Computed values

Calculations on the ScSi(010) slab containing one Sc_Si antisite defect 5.4 Å from its Sc-terminated surface (axes c < a < b) with rev-vdW-DF2 (remark: this method missed its lab check on pure metals; run without spin, though it may be magnetic) yield a substitution energy (Sc taken from solid Sc, Si returned to solid Si) of 3.15 eV.
With HSE06, we obtain for Sr substituting for Hf complexed with N substituting for O in ordered Hf0.5Zr0.5O2 [#7] (polar orthorhombic phase, Hf and Zr in alternate (001) planes, charge +2, spin 1/2, on the O site with 2 Hf and 1 Zr at a mean 2.11 Å, about C1 symmetry, nucleus: O with 1 N at 1.35 Å, 2 Hf at 2.35 Å and 2 Zr at 2.48 to 2.51 Å, 1.35 Å from the atom with the most spin) a net p spin on the atom (in its PAW sphere) of 0.128 electrons.
With HSE06, we obtain for H interstitial near SiO2 on both polar faces of Al0.25Ga0.75N (2.4 Å into the amorphous SiO2 from interface 1, the metal face, (0001), of Al0.25Ga0.75N against SiO2, bonded to 1 O at charge +1, bonded to 1 Al + 1 Si at charge -1) (remark: one site in one model; its depth differs with its charge; this method missed its lab check; includes rebonding) a mass-weighted displacement ΔQ between the charge states (+1/-1) of 19.4 amu^½ Å.
With r2SCAN ΔSCF on r2SCAN+rVV10 geometries, we obtain for a C atom (bonded to H and 2 C, and to Si of the surface) of intact adsorbed hexafluoroacetylacetone (enol) on clean β-Si3N4(0001) surface (coverage 0.67 per nm²) (remark: not checked against measurements; the surface is metastable, as it has a lower form; at best metastable, as a reacted form is lower) a core-level C 1s binding-energy shift (relative to C bonded to H and 2 C in gaseous Hhfac) of -1.01 eV, an initial-state part of the C 1s shift (relative to C bonded to H and 2 C in gaseous Hhfac) of 0.54 eV and a final-state (screening) part of the C 1s shift (relative to C bonded to H and 2 C in gaseous Hhfac) of -1.55 eV.
With HSE06 ΔSCF on r2SCAN geometries, we obtain for an O atom (neighbours Ga at 1.83 Å (which has 4 O), Ga at 1.88 Å (4 O), Ga at 2.02 Å (4 O); H at 2.23 Å; 2.1 Å from the defect) at an O vacancy holding one H (charge +1; as H on metal; the missing O was bonded to 3 Ga; nearest metals Ga at 1.7 Å, Ga at 1.9 Å, Ga at 2.3 Å, Ga at 3.0 Å and Ga at 3.7 Å) in Ga2O3 (amorphous) (remark: not checked against measurements; a learned potential made the glass; without the cell's charged background, about 0.2 eV higher per unit of positive charge) a core-level O 1s binding-energy shift (relative to its element's mean in the defect-free film) of 0.19 eV.
With optB88-vdW//rev-vdW-DF2, we obtain for the dissociation of adsorbed Al(CH3)3 into adsorbed Al(CH3)2 and CH3 on mixed Al/Rh-terminated RhAl(110) precovered with 15.8 aluminum atoms per nm² (1.01 nm² cell) (remark: the same calculation in rev-vdW-DF2 missed its lab check on clean surfaces' barriers; the surface itself rearranges; the clean surface's value is doubtful) an energy of the transition state less that on the clean surface, both relative to the gas of 0.29 eV.
With B3LYP-D4/C-PCM, we obtain for aqueous-phase Si–Br bond breaking by F⁻ attack on a Si(SiH3)3–Br cluster representing silicon after halogen etching (no further explicit waters, etchant at 1 mol/L, direct path with no adduct) (remark: this method missed its lab check; rough, as its top isn't a saddle; with so few waters the barrier may be far off) a Gibbs energy rise at 25 °C (between the two points that set ωB97M-V's barrier) of 22.4 kJ/mol.
Calculations on a free-standing 0.59 nm diameter [100] nanowire of Ni [Fm-3m] (9 atoms per repeat, 300 K, current along the wire) with PBEsol (remark: not checked against measurements; very sensitive to the Fermi level) yield a ballistic conductance (Fermi level shifted by -0.2 eV) of 3.82 G₀, a ballistic conductance (Fermi level shifted by -0.1 eV) of 3.56 G₀, a ballistic conductance (Fermi level shifted by +0.1 eV) of 6.37 G₀ and a ballistic conductance (Fermi level shifted by +0.2 eV) of 5.43 G₀.
Calculations on the gas-phase reaction HfCpCl3 + Si(OH)(NH2)3 → Hf(OSi(NH2)3)CpCl2 + HCl (second reactant: a molecular model of a silanol on nitride; surface modeled: silicon nitride) with PW6B95-D3(BJ)//ωB97X-D3(BJ) (remark: not checked against measurements; the new group bends back onto the metal, which a surface may not allow) yield a reaction enthalpy at 298 K of -21.5 kJ/mol.
With r2SCAN ΔSCF on r2SCAN+rVV10 geometries, we obtain for an O atom (in C5H12CuNO; bonded to C and Cu) of the adsorbed product of the step Si-H* + Cu(dmap)2 → Si-Cu(dmap)* + Hdmap (dmap = 1-dimethylamino-2-propoxo) on 2×1-reconstructed Si(100) slab with both atoms of every dimer singly H-terminated (coverage 0.85 per nm²) (remark: its lab check passed, but had no case like this; the product may have lower forms) a core-level O 1s binding energy (from the vacuum level of the adsorbate-free surface, calibrated to one measured line) of 534.22 eV.
Calculations on an H atom (of a hydroxyl; nearest O at 0.972 and 2.37 Å; its O has In at 2.17 Å (which has 6 O), In at 2.20 Å (6 O)) at interstitial H (charge -1; as a hydroxyl; nearest metals In at 2.4 Å, In at 2.6 Å, In at 2.8 Å, In at 2.8 Å and In at 3.5 Å) in amorphous indium gallium oxide with an atomic In:Ga ratio of 3:1 with HSE06 on r2SCAN geometries (remark: such values missed their lab check, which had only other elements; a learned potential made the glass; it may ionize in a larger cell; metals trap two of the electrons, and in HSE06 such forms are almost never as stable as charge +1; includes a lasting rearrangement of the glass) yield a quadrupole coupling C_Q of ²H of 0.282 MHz and a field-gradient asymmetry η of 0.06.
Calculations on Ge substituting for La in A-lanthanum sesquioxide (net spin 1 μB at charge 0 and 0 μB at charge -1, in a metastable form at charge -1) with r²SCAN (remark: one charge is never the lowest (negative U); such values missed their lab check) yield a relaxation energy (charge 0, from the geometry of charge -1) of 1.56 eV, a Huang Rhys factor (charge 0, from the geometry of charge -1) of 41, an effective phonon energy (charge 0, along the 0/-1 configuration coordinate) of 35 meV, a relaxation energy (charge -1, from the geometry of charge 0) of 1.58 eV, a Huang Rhys factor (charge -1, from the geometry of charge 0) of 61 and an effective phonon energy (charge -1, along the 0/-1 configuration coordinate) of 23 meV.
With rev-vdW-DF2, we obtain for an ordered monolayer of the carboxylic acid C11H5F17O2 (R-COOH → RCOO* + H*, R = 1H,1H,2H,2H-perfluorodecyl, H* on a surface anion) on clean MgO(100) surface (3.79 molecules per nm², 2 per cell) a number of gauche bonds in the tails of 0 per cell, a mean number of bonds to the surface of 2 per molecule and a mean bond length from the molecule's O to the surface's Mg of 2.06 Å.
Calculations on a shorted capacitor of wurtzite Al0.67Sc0.33N (0001) between Ti-ended TiN(111) electrodes (8 cation planes thick, ordered alloy with zigzag chains of the rarer cation, rock-salt TiN strained to fit the film, single domain, with In in place of all the outermost cations at its top interface, polarized away from the top interface) with HSE06 band edges on the r2SCAN+rVV10 line-up (remark: this method missed its lab check; the electrode is strained by up to 5.6%; an interface reacted) yield an electron barrier (interface that the polarization points away from) of 2.28 eV, an electron barrier (interface that the polarization points toward) of 2.00 eV, a hole barrier (interface that the polarization points away from) of 1.82 eV and a hole barrier (interface that the polarization points toward) of 2.10 eV.
Calculations on Sr on Ga's site in zinc-blende GaSb [F-43m] with HSE06 (remark: not checked against measurements) yield a lowest stable charge of -1 e.
Calculations on vacancy-mediated La diffusion in vanadium(III) nitride [#187] (on V's site, paired with a vacancy of V) with RPBE on r2SCAN geometries (remark: not checked against measurements; a structure wasn't relaxed in its final electronic state) yield a solute-vacancy binding energy (positive if they attract) of 2.21 eV.